Crystal  Symmetry  Theory  Result
Fe4CoGa  P4/mmm  HSE06  volume 13 Å³/atom
SnGeSi  Imm2  PBEsol  lowest optical phonon at the zone centre (negative if imaginary) 49.30 cm⁻¹